Calculated properties

When a film, in (110) orientation, of PtCdPb (about 9 Å thick, with Li for the outermost Cd) is calculated with PBE, the work function is 4.1 eV.
Measurements on NbN (phase not stated) find a work function of 3.92 eV. When the (10-10) surface of δ′-NbN [P63/mmc] (10.3 Å film) is calculated with PBEsol, the work function is 3.1 eV.